{"compound": "ZrO2", "space_group": "Pca21", "system": "interstitial Au", "method": "DFT-r2SCAN", "remark": "the guest may have taken a host atom's site", "distance from the Au atom to its nearest neighbour, O (charge -1) [Å]": 2.39}
{"compound": "tBuNH2 adsorbed on Ru(0001), with a full layer of H in fcc hollows", "system": "coverage 0.99 per nm², intact", "method": "r²SCAN+rVV10", "shortest bond from adsorbate N to surface Ru [Å]": 2.60, "largest change in C-N bond length on adsorption [Å]": 0.016}
{"compound": "Si0.5Ge0.5(100)-(2×1), with one H on each dimer atom", "system": "C atom (in CH3; bonded to 3 H, and to Si of the surface; one of 2 alike) of reacted InMe3 (split into CH3In (on Ge) and 2 × CH3 (on Si)), coverage 0.82 per nm²", "method": "r²SCAN ΔSCF on r²SCAN+rVV10 geometries", "remark": "not checked against measurements; one random arrangement of the alloy; other products may be lower", "core-level C 1s binding-energy shift (relative to C bonded to 3 H and In in gaseous InMe3) [eV]": -0.30, "initial-state part of the C 1s shift (relative to C bonded to 3 H and In in gaseous InMe3) [eV]": 1.29, "final-state (screening) part of the C 1s shift (relative to C bonded to 3 H and In in gaseous InMe3) [eV]": -1.59}
{"compound": "platinum", "space_group": "#225", "system": "Hf_Pt at the (111) intrinsic stacking fault", "method": "DFT-r2SCAN", "remark": "this method missed its lab check", "change in the fault energy per 1% of sites (estimated for a dilute random solution) [mJ/m²]": -10.7}